At the r2SCAN+rVV10 level, NaSi3As3 (P63/m, no. 176) shows a shear modulus of elasticity of 9 GPa and a Young's modulus of 23 GPa. According to DFT-r2SCAN, La3Sb5O12 (I-43m, no. 217) has a bulk modulus K of 58 GPa.